Calculated properties

Task: estimate the r²SCAN+U+rVV10 result for triclinic GaCrF₃ in P-1.
Answer: bulk-to-shear modulus ratio 1.38, longitudinal wave velocity 2.61 km/s, transverse sound velocity 1.58 km/s, average acoustic velocity 1.75 km/s, θ_D 212 K and κ_L,min 0.53 W m-1 K-1

Task: estimate the r²SCAN+rVV10 result for tetragonal AgZnTe₂ in I-42d (remark: metallic, and in good metals electrons carry most of the heat).
Answer: bulk-to-shear modulus ratio 10.4, longitudinal wave velocity 3.05 km/s, transverse sound velocity 0.89 km/s, average acoustic velocity 1.01 km/s, θ_D 98 K and κ_L,min 0.28 W m-1 K-1

Task: estimate the DFT (r2SCAN) result for monoclinic Sc₅TeSe₅ in C2/m (remark: metallic, and in good metals electrons carry most of the heat).
Answer: bulk-to-shear modulus ratio 1.57, longitudinal wave velocity 5.09 km/s, transverse sound velocity 2.99 km/s, average acoustic velocity 3.31 km/s, θ_D 347 K and κ_L,min 0.76 W m-1 K-1

Task: estimate the DFT (r2SCAN) result for Hf2MnCo in P4/mmm (remark: metallic, and in good metals electrons carry most of the heat).
Answer: bulk-to-shear modulus ratio 2.06, longitudinal wave velocity 4.65 km/s, transverse sound velocity 2.52 km/s, average acoustic velocity 2.82 km/s, θ_D 336 K and κ_L,min 0.87 W m-1 K-1

Q: What does DFT (r2SCAN) give for monoclinic La₄NiCu₃ in Pm (remark: metallic, and in good metals electrons carry most of the heat)?
A: The bulk-to-shear modulus ratio is 5.21, the longitudinal wave velocity is 3.08 km/s, the transverse sound velocity is 1.20 km/s, the average acoustic velocity is 1.36 km/s, the θ_D is 140 K and the κ_L,min is 0.37 W m-1 K-1.

Task: estimate the r²SCAN+rVV10 result for monoclinic Ba₂Sb₂O₂Se₃ in C2/m.
Answer: bulk-to-shear modulus ratio 1.72, longitudinal wave velocity 3.58 km/s, transverse sound velocity 2.05 km/s, average acoustic velocity 2.28 km/s, θ_D 230 K and κ_L,min 0.49 W m-1 K-1

Q: What does DFT (r2SCAN) give for rhombohedral Y₃Ni₈Rh in R-3m (remark: metallic, and in good metals electrons carry most of the heat)?
A: The bulk-to-shear modulus ratio is 2.54, the longitudinal wave velocity is 5.29 km/s, the transverse sound velocity is 2.68 km/s, the average acoustic velocity is 3.01 km/s, the θ_D is 368 K and the κ_L,min is 1.0 W m-1 K-1.

Q: What does DFT (r2SCAN) give for monoclinic CaLa₂HfO₆ in P2₁/c?
A: The bulk-to-shear modulus ratio is 2.10, the longitudinal wave velocity is 5.84 km/s, the transverse sound velocity is 3.15 km/s, the average acoustic velocity is 3.52 km/s, the θ_D is 430 K and the κ_L,min is 1.1 W m-1 K-1.

Task: estimate the DFT (r2SCAN) result for orthorhombic SrGeO₂S in Cmcm.
Answer: bulk-to-shear modulus ratio 2.17, longitudinal wave velocity 4.97 km/s, transverse sound velocity 2.66 km/s, average acoustic velocity 2.97 km/s, θ_D 338 K and κ_L,min 0.84 W m-1 K-1

Task: estimate the r²SCAN+rVV10 result for cubic Cd₃BeTe₄ in P-43m.
Answer: bulk-to-shear modulus ratio 2.64, longitudinal wave velocity 3.50 km/s, transverse sound velocity 1.76 km/s, average acoustic velocity 1.97 km/s, θ_D 186 K and κ_L,min 0.39 W m-1 K-1

Task: estimate the DFT (r2SCAN) result for TaNb4Mo5 in P4/mmm (remark: metallic, and in good metals electrons carry most of the heat).
Answer: bulk-to-shear modulus ratio 2.94, longitudinal wave velocity 5.71 km/s, transverse sound velocity 2.76 km/s, average acoustic velocity 3.10 km/s, θ_D 362 K and κ_L,min 0.96 W m-1 K-1

Task: estimate the DFT (r2SCAN) result for tetragonal TbRh₂Ge₂ in I4/mmm (remark: metallic, and in good metals electrons carry most of the heat).
Answer: bulk-to-shear modulus ratio 2.02, longitudinal wave velocity 5.00 km/s, transverse sound velocity 2.73 km/s, average acoustic velocity 3.04 km/s, θ_D 350 K and κ_L,min 0.87 W m-1 K-1